4H-SiC (space group P63mc), Rh on C's site, 4H polytype, quasi-cubic (k) C site, charge +1, no free-carrier scattering, 1e20 defects/cm³, averaged over directions by HSE06 (partly with r2SCAN force constants) + T-matrix and Boltzmann transport (remark: the same calculation in r2SCAN missed its lab check on dopants that give free carriers; the defect's scattering is probably a little low; from a small supercell, whose images affect the defect strongly) => lattice thermal conductivity at 200 K 211 W/(m K), lattice thermal conductivity at 400 K 113 W/(m K), lattice thermal conductivity at 600 K 82.7 W/(m K)